Simulation summary

## Ir atom dissolved interstitially in amorphous TiO2, total charge +1, sample mean over the set of cells
r2SCAN meta-GGA results
remark: a learned potential made the glass
Bader charge on the iridium (Ir) atom before migration: 0.73 e
total magnetization at the starting point of the migration path: 0.0 Bohr magnetons
nearest-neighbor distance of Ir in the initial state of migration: 1.97 angstrom
strain energy of the amorphous host at the initial state of the hop: 1.33 eV

## bare Ir(111) slab, surface Ir atom (bonded to 9 Ir, and to Ni of the adsorbate; level with the adsorbate-free surface's top heavy atom) beside the adsorbed product of the step Ni(CO)4 → Ni(CO)3* + CO*, coverage 0.98 × 10¹⁴ cm⁻²
r²SCAN on r²SCAN+rVV10 geometries results
remark: the product may have lower forms
Ir Bader charge (ground state): -0.12 e
Bader charge of Ir with the core hole (hole charge included): -0.28 e